r2SCAN run on Mg5S2Se3 in Imm2 finished: lowest zone-centre optic mode frequency (negative when imaginary) = 56.28 cm⁻¹
PET-OMAD-S (machine-learned potential) run on Ag3BiSe4 in P-43m, #215 finished: lowest zone-centre optic mode frequency (negative when imaginary) = 19.46 cm⁻¹
PBEsol run on Cs2K2BeBi2 in R-3m finished: lowest zone-centre optic mode frequency (negative when imaginary) = 19.58 cm⁻¹
PBEsol run on NbIrCoAl in F-43m, #216 finished: lowest zone-centre optic mode frequency (negative when imaginary) = 164.5 cm⁻¹
PBEsol run on Bi4Se3O4 in Amm2, #38, -2.4% biaxial strain in the (010) plane finished: lowest zone-centre optic mode frequency (negative when imaginary) = 33.18 cm⁻¹
PBEsol run on L10 AuCu in P4/mmm, +1% uniaxial strain along [100] finished: lowest zone-centre optic mode frequency (negative when imaginary) = 142.9 cm⁻¹
PET-OMat-S (machine-learned potential) run on LaBiO2Te in I4mm, #107 finished: lowest zone-centre optic mode frequency (negative when imaginary) = 32.70 cm⁻¹
HISS run on Hf2InGa in P4/mmm, #123 finished: lowest zone-centre optic mode frequency (negative when imaginary) = 85.83 cm⁻¹
PBEsol run on Pb3CdSn2S6 in C2/m, #12 finished: lowest zone-centre optic mode frequency (negative when imaginary) = 33.39 cm⁻¹
r2SCAN+rVV10 run on hexagonal graphite (C), +3.6% shear strain between [11-20] and [0001] finished: lowest zone-centre optic mode frequency (negative when imaginary) = 46.50 cm⁻¹
PBEsol run on TiAl2 in P6/mmm, #191 finished: lowest zone-centre optic mode frequency (negative when imaginary) = 96.67 cm⁻¹
PBEsol run on Mn2Al in I4/mcm, #140 (remark: not the ground state; doubtful) finished: lowest zone-centre optic mode frequency (negative when imaginary) = 140.5 cm⁻¹
r2SCAN run on Li2CaGeSe2S2 in Fmm2, #42 finished: lowest zone-centre optic mode frequency (negative when imaginary) = 97.32 cm⁻¹
r2SCAN run on Mn2CoGa in F-43m, #216 (remark: doubtful: the run may have ended in a false, metastable or unconverged electronic or spin state) finished: lowest zone-centre optic mode frequency (negative when imaginary) = 169.3 cm⁻¹
r2SCAN run on CuMn2InTe4 in I-42m, #121 finished: lowest zone-centre optic mode frequency (negative when imaginary) = 50.59 cm⁻¹
HSE06 run on RbKO2 in C2/c, #15 finished: lowest zone-centre optic mode frequency (negative when imaginary) = 62.13 cm⁻¹